Calculated properties

According to DFT-r2SCAN, Au4Zr (I4/m, no. 87) has a bulk modulus of 157 GPa.
At the DFT-r2SCAN level, Ag2BiIn2 (P4/mbm, no. 127) shows a bulk modulus of 59 GPa.
According to r2SCAN+rVV10, C12H12N6O4 (P-1, no. 2) has a bulk modulus of 14 GPa.
At the DFT-r2SCAN level, BaAgAu2Ga (I-4m2) shows a bulk modulus of 66 GPa.
At the DFT-r2SCAN level, GaMg2Y3 (P-3m1, no. 164) shows a bulk modulus of 52 GPa.
At the DFT-r2SCAN level, CuLaRh4 (P-6m2, no. 187) shows a bulk modulus of 173 GPa.
At the DFT-r2SCAN level, tetragonal Ta (P-42_1m, no. 113) shows a bulk modulus of 205 GPa. Experimentally, Ta (bcc, Im-3m) has a bulk modulus of 196.3 GPa (polycrystal, 298 K).
According to DFT-r2SCAN, Nb4O15Sr5 (P-3m1, no. 164) has a bulk modulus of 132 GPa.
At the DFT-r2SCAN level, CaO6Pt3 (Cmmm, no. 65) shows a bulk modulus of 207 GPa.
At the DFT-r2SCAN level, tetragonal AgGaS2 shows a bulk modulus of 68 GPa. Experimentally, AgGaS2 (I-42d) has a bulk modulus of 66.8 GPa.
According to DFT-r2SCAN, Ba2Si2Zn (C2/m, no. 12) has a bulk modulus of 36 GPa.
According to DFT-r2SCAN, Nb2O7Sr3 (I4/mmm, no. 139) has a bulk modulus of 158 GPa.